We ran r²SCAN on Al4CuTi (#65) and found that its unit-cell parameter a is 9.056 Å, its b lattice parameter is 11.07 Å and its lattice parameter c is 4.335 Å.
We ran PBE+D3(BJ) on the (110) facet of CdAuSb (#216) (t_film = 11.8 Å) and found that its electron work function is 4.46 eV.
We ran MACE-MPA-0+D3(BJ) (machine-learned potential) on Sb2SeTe2 (#8) and found that its E_form is -0.19 eV atom⁻¹.
When Si substituting for Ga in GaIn3Se3S (#156) (1/4 substitution) is calculated with DFT-LDA, the calculated occupied-unoccupied gap is 0.000 eV.
When the (10-10) facet of RhAgO2 (#194) (t_film = 10.6 Å) is calculated with GGA-PBEsol, the mean nearest-neighbour (NN) spacing is 2.025 Å, the film thickness t from the outermost nuclear positions is 9.526 Å and the separation of the closest pair of atoms is 1.972 Å.
We ran GGA-PBE on the (11-20) surface of HfVN2 (P-6m2) (5.9 Å film) (remark: doubtful: it includes the strain energy of another functional's geometry) and found that its γ_surf is 2.10 J/m².
We ran PBE+D3(BJ) on Hf4S2Se3Te3 (#156) and found that its N(E) within ~0.4 eV of EF is 0.200 states/eV per atom.
We ran PBE0 on the (11-20) facet of ilmenite-type SnCdO3 (t_film = 5.5 Å) and found that its electron affinity (EA) is 4.46 eV.
We ran GGA-PBEsol on the (11-20) facet of SnMgAs2 (#160) (t_film = 8.6 Å) and found that its mean nearest-neighbour (NN) spacing is 2.555 Å, its film thickness t from the outermost nuclear positions is 7.417 Å and its separation of the closest pair of atoms is 2.490 Å.
When a neutral C monovacancy in alpha-Ta2C (C-rich environment, 27 atoms per supercell) is calculated with optB88-vdW (remark: doubtful: it includes the strain energy of another functional's geometry), the formation enthalpy is 3.29 eV.
We ran GGA-PBE on NbTiSr2O6 (#87) and found that its N(E) within ~0.4 eV of EF is 0.210 states/eV per atom.
When Si substituting for Sb in In4PAs2Sb (#160) (1/4 substitution) is calculated with GGA-PBE (remark: doubtful: the moment doesn't fit the electron count, so bands are partly filled on this k-mesh), the calculated occupied-unoccupied gap is 0.000 eV.